Task: estimate the PBEsol result for substitutional Si (Si_C) in a sheet of C (at an equibiaxial in-plane strain of +3.2%, 1 of every 32 replaced).
Answer: ΔE_sub 2.7 eV

Task: estimate the PBEsol result for a S dopant on a P site (S_P) in zinc-blende AlP (1/27 substitution) (remark: doubtful: it includes the strain energy of another functional's geometry).
Answer: ΔE_sub 0.0 eV

Task: estimate the MACE-MPA-0 (machine-learned potential) result for an Ag dopant on a Ca site (Ag_Ca) in tetragonal CaIn2O4 (space group I41/amd, tetragonal) (1/4 substitution).
Answer: ΔE_sub 6.3 eV

Task: estimate the rev-vdW-DF2 result for a Cl dopant on a Br site (Cl_Br) in hexagonal RuBr3 (space group P63/mcm, hexagonal) (1/18 substitution).
Answer: ΔE_sub -0.2 eV

Q: What does PET-OMAD-S (machine-learned potential) give for a Ti dopant on a Ta site (Ti_Ta) in tetragonal Ta2WRu (space group P4/mmm, tetragonal) (1/16 substitution)?
A: The ΔE_sub is -0.3 eV.

Q: What does PET-OMat-S+D3(BJ) (machine-learned potential) give for Sb substituting for Mo in WMoS4 (space group P-6m2) (1 in 4)?
A: The ΔE_sub is 5.3 eV.

Task: estimate the r²SCAN result for a Bi dopant on a Ti site (Bi_Ti) (site 1 of 3) in orthorhombic NbTi3O8 (space group Pmm2, orthorhombic) (1/6 substitution).
Answer: ΔE_sub 5.2 eV

Task: estimate the SevenNet-0+D3(BJ) (machine-learned potential) result for an O dopant on a N site (O_N) (site 1 of 2) in beta-Si3N4 (1/16 substitution).
Answer: ΔE_sub -1.2 eV

Q: What does PET-OMat-S (machine-learned potential) give for Pt substituting for Fe in FePd (space group R-3m) (1 in 16)?
A: The ΔE_sub is -0.6 eV.

Task: estimate the PBE result for a Te dopant on a S site (Te_S) in B1 PbS (1/16 substitution).
Answer: ΔE_sub 0.7 eV

Task: estimate the PBE result for a Ge dopant on a N site (Ge_N) in wurtzite InN (space group P63mc, hexagonal) (1/18 substitution).
Answer: ΔE_sub 2.6 eV

Task: estimate the SevenNet-l3i5 (machine-learned potential) result for an O dopant on a N site (O_N) in rhombohedral Ti2CN (space group R-3m, rhombohedral) (1/7 substitution).
Answer: ΔE_sub -1.6 eV

Q: What does PET-OMAD-S (machine-learned potential) give for an In dopant on a Si site (In_Si) (site 2 of 2) in rhombohedral Ge5Si (space group R3, rhombohedral) (1/4 substitution)?
A: The ΔE_sub is 0.5 eV.

Task: estimate the PET-OMAD-S (machine-learned potential) result for P substituting for S in Janus PtSSe (space group P3m1) (1 in 9) (remark: doubtful: it includes the strain energy of another functional's geometry).
Answer: ΔE_sub 0.2 eV

Q: What does PBEsol give for Si substituting for Ga in InGaAsSb (space group P3m1) (1 in 9)?
A: The ΔE_sub is 1.1 eV.

Q: What does LDA give for an In dopant on a Cd site (In_Cd) in rhombohedral CdHgSeTe (space group R3m, rhombohedral) (1/7 substitution) (remark: doubtful: it includes the strain energy of another functional's geometry)?
A: The ΔE_sub is 0.3 eV.